At the r2SCAN on r2SCAN+rVV10 geometries level, an O atom (in C2H7HfO3Zn; bonded to H, Hf and Zn) of the adsorbed product of the step Hf-O-H* + ZnEt2 → Hf-O-ZnEt* + C2H6 (earlier: HfCl4 binds at O-H and loses Cl as HCl, then H2O replaces the grafted group's Cl with OH, releasing HCl (three times)) on hydroxylated α-cristobalite SiO2(101) (single silanols, 4.9 OH/nm²) (coverage 0.61 per nm²) (remark: the product may have lower forms) shows an initial-state Bader charge of O (no core hole) of -1.31 e, a final-state partial charge on O from Bader analysis, including the charge of the core hole of -0.79 e and a screening electrons gained by the adsorbate with the core hole (Bader count, which overstates charge transfer) of 0.16.